{"formula": "(101) surface of α-cristobalite SiO2 with a single-silanol density of 4.9 nm⁻²", "case": "Al atom (bonded to 4 Cl) of intact adsorbed Al2Cl6, coverage 0.61 × 10¹⁴ cm⁻²", "xc": "r2SCAN ΔSCF on r2SCAN+rVV10 geometries", "remark": "not checked against measurements; partly dissociated, with a bond stretched by over 18%; at best metastable, as a reacted form is lower", "aluminum 2p3/2 core-electron binding energy shift (ΔCEBE) from Al bonded to 4 Cl in gaseous Al2Cl6 [eV]": -1.39, "initial-state contribution to the aluminum 2p3/2 chemical shift from aluminum with 4 bonded chlorine neighbours in Al2Cl6 vapour [eV]": -0.79, "final-state contribution to the Al 2p3/2 core-level shift relative to Al bonded to 4 Cl in gas-phase Al2Cl6 [eV]": -0.60}
{"formula": "clean α-Al2O3(0001)", "case": "surface Al atom (bonded to 3 O, and to C of the adsorbate; 0.7 Å above the adsorbate-free surface's top heavy atom) beside reacted SiMe3F (split into C2H6FSi (on Al and O) and CH3 (on Al)), coverage 0.73 × 10¹⁴ cm⁻²", "xc": "PBEsol ΔSCF on r2SCAN+rVV10 geometries", "remark": "its lab check passed, but had no case like this; other products may be lower", "Al 2p3/2 relative binding energy (substrate line set to zero) [eV]": -0.50}
{"formula": "pristine AlN(10-10)", "case": "Al atom (in CH3AlCl; bonded to C and Cl, and to 2 N and Al of the surface) of reacted AlMe2Cl (split into CH3AlCl (on Al and N) and CH3 (on Al)), coverage 1.08 × 10¹⁴ cm⁻²", "xc": "r2SCAN ΔSCF on r2SCAN+rVV10 geometries", "remark": "not checked against measurements; other products may be lower", "Al 2p3/2 binding energy shift relative to Al bonded to 2 C and Cl in gas-phase AlMe2Cl [eV]": -1.59, "initial-state part of the Al 2p3/2 shift (relative to Al bonded to 2 C and Cl in gaseous AlMe2Cl) [eV]": 0.07, "final-state (screening) part of the Al 2p3/2 shift (relative to Al bonded to 2 C and Cl in gaseous AlMe2Cl) [eV]": -1.66}
{"formula": "pristine RuAl(110)", "case": "surface Al atom (bonded to 6 Ru and Al, and to F of the adsorbate; 0.1 Å above the adsorbate-free surface's top heavy atom) beside reacted WF6 (split into F4W (on Al and Ru) and 2 × F (on Al and Ru)), coverage 1.00 × 10¹⁴ cm⁻²", "xc": "r2SCAN ΔSCF on r2SCAN+rVV10 geometries", "remark": "its lab check passed, but had no case like this; other products may be lower", "Al 2p3/2 relative binding energy (substrate line set to zero) [eV]": 0.83, "initial-state Al 2p3/2 chemical shift referenced to the substrate signal [eV]": 0.91, "relaxation contribution to the Al 2p3/2 chemical shift with respect to the substrate peak [eV]": -0.08}
{"formula": "pristine NiAl(110)", "case": "surface Al atom (bonded to 6 Ni and 2 Al, and to N of the adsorbate; 0.2 Å above the adsorbate-free surface's top heavy atom; one of 2 alike) beside intact adsorbed SiH(NMe2)3, coverage 1.08 × 10¹⁴ cm⁻²", "xc": "RPBE ΔSCF on r2SCAN+rVV10 geometries", "remark": "its lab check passed, but had no case like this; at best metastable, as a reacted form is lower", "Al 2p3/2 relative binding energy (substrate line set to zero) [eV]": 0.26}